Calculated properties

1. MnPd<sub>5</sub> (space group #65): DFT (r2SCAN) ΔH<sub>f</sub> -0.3 eV per atom
2. CdN<sub>2</sub>Si (space group #122): PET-OMAD-S (machine-learned potential) G<sub>H</sub> 82.79 GPa, Young's modulus (Voigt–Reuss–Hill average) 215.4 GPa, elastic stiffness constant C<sub>11</sub> 271.4 GPa, elastic stiffness constant C<sub>12</sub> 138.6 GPa, elastic stiffness constant C<sub>13</sub> 149.1 GPa, elastic stiffness constant C<sub>33</sub> 215.7 GPa
3. Nb<sub>3</sub>Pd<sub>2</sub> (space group #139), +1.5% (001) biaxial strain: DFT (r2SCAN) computed band gap E<sub>g</sub> 0.0 eV
4. AlInO<sub>6</sub>W (space group #163), +1% (0001) biaxial strain: LC-ωPBE (remark: doubtful: the run may have ended in a false, metastable or unconverged electronic or spin state) computed direct band gap 10.23 eV
5. BaMgSe<sub>4</sub>Zr (space group #125), biaxially strained by +2.4% in the (001) plane, cell otherwise fixed: DFT-PBEsol static relative permittivity 9
6. AgAl<sub>3</sub>Pd<sub>3</sub> (space group #44): PET-OMAD-S (machine-learned potential) transverse elastic wave velocity in the polycrystal 2.104 km/s, Debye temperature Θ<sub>D</sub> from the average sound velocity 287.4 K
7. CdPSeS2 (space group C2/m, No. 12): r2SCAN+D3(BJ) atomic volume 23 Å³ per atom
8. AgBaLuSe<sub>3</sub> (space group #63): hybrid DFT (HSE06) wavenumber of the lowest-lying optical phonon at the Brillouin zone centre (negative if imaginary) 42.36 1/cm